{"formula": "Al on Hf's site in a stack of monoclinic HfO2(010) between Pt(111) electrodes", "case": "in m-HfO2, 10.5 Å from the outermost atomic plane of the electrode at interface 2, coordinated by 7 O, 9.4×10¹³ cm⁻²", "xc": "hybrid DFT (HSE06)", "remark": "one site in one model; run without spin", "charge state q(EF = EF,electrode) [e]": -1, "Bader electrons gained by the electrode from the defect": -0.41, "Al–O bond length, the shortest bond of the Al atom [Å]": 1.85, "qB(Al), the net Bader charge [e]": 2.59}
{"formula": "Al substituting for Hf in a stack of amorphous HfO2 sandwiched between W(110) electrodes, with 6.2 nm⁻² of excess O", "case": "interface #2, 9.3 Å from the electrode's outermost atomic layer, in amorphous HfO2, CN = 7 (O), 8.8×10¹³/cm²", "xc": "LAK", "remark": "one site in one model", "charge state q(EF = EF,electrode) [e]": -1, "Bader electrons gained by the electrode from the defect": -0.40, "qB(Al), the net Bader charge [e]": 2.58}
{"formula": "substitutional nitrogen at the oxygen site in a monoclinic HfO2(010) capacitor with two Mo(110) electrodes and 5.6 extra oxygen atoms per nm²", "case": "in m-HfO2, 9.9 Å from the outermost atomic plane of the electrode at interface 1, coordinated by 3 Hf, 9.4×10¹³ cm⁻²", "xc": "hybrid DFT (HSE06)", "remark": "one site in one model", "charge state q(EF = EF,electrode) [e]": -1, "Bader electrons gained by the electrode from the defect": -0.39, "N–Hf bond length, the shortest bond of the N atom [Å]": 1.98, "qB(N), the net Bader charge [e]": -1.70}
{"formula": "O vacancy in a stack of orthorhombic Hf0.5Zr0.5O2 between W(001) electrodes with 6.0 more O per nm²", "case": "7.5×10¹³ defects/cm² in orthorhombic Hf0.5Zr0.5O2, on sites bonded to 1 Hf and 2 Zr, 7.1 Å from the electrode's outermost atomic layer at interface 1", "xc": "hybrid DFT (HSE06)", "remark": "one site in one model; only metastable here; another charge is nearly as low", "charge state q(EF = EF,electrode) [e]": 1, "Bader electrons gained by the electrode from the defect": 0.40, "closest Hf···Zr contact across the vacant site [Å]": 3.61}
{"formula": "O vacancy in monoclinic HfO2(010) stack with TiN(001) electrodes and 3.7 extra O per nm²", "case": "in m-HfO2, 9.6 Å from the outermost atomic plane of the electrode at interface 2, coordinated by 4 Hf, 9.4×10¹³ cm⁻²", "xc": "DFT (r2SCAN)", "remark": "one site in one model; another charge is nearly as low", "charge state q(EF = EF,electrode) [e]": 1, "Bader electrons gained by the electrode from the defect": 0.57, "shortest distance across the vacancy, Hf-Hf [Å]": 3.54}
{"formula": "N on the O site of o-Hf0.5Zr0.5O2 sandwiched between TiN(111) electrodes having 5.6 more O per nm²", "case": "6.3×10¹³ defects/cm² in orthorhombic Hf0.5Zr0.5O2, on sites bonded to 2 Hf and 1 Zr, 6.3 Å from the electrode's outermost atomic layer at interface 1", "xc": "DFT (r2SCAN)", "remark": "one site in one model; the defect moves or rebonds away from this site; the oxide holds a little charge at the Fermi level", "charge state q(EF = EF,electrode) [e]": -1}
{"formula": "O vacancy in amorphous Al2O3 stack with TiN(001) electrodes and 5.2 extra O per nm²", "case": "interface #2, 7.7 Å from the electrode's outermost atomic layer, in amorphous Al2O3, CN = 4 (Al), 8.6×10¹³/cm²", "xc": "hybrid DFT (HSE06)", "remark": "one site in one model; only metastable here", "charge state q(EF = EF,electrode) [e]": 2, "Bader electrons gained by the electrode from the defect": 0.73, "shortest distance across the vacancy, Al-Al [Å]": 2.89}
{"formula": "substitutional N at the O site in an amorphous ZrO2 stack between TiN(001) electrodes with 5.2 extra O/nm²", "case": "interface #2, 9.7 Å from the electrode's outermost atomic layer, in amorphous ZrO2, CN = 4 (Zr), 8.6×10¹³/cm²", "xc": "DFT (r2SCAN)", "remark": "one site in one model; the defect moves or rebonds away from this site", "charge state q(EF = EF,electrode) [e]": -1, "Bader electrons gained by the electrode from the defect": -0.31, "qB(N), the net Bader charge [e]": -1.70, "N–Zr bond length, the shortest bond of the N atom [Å]": 2.08}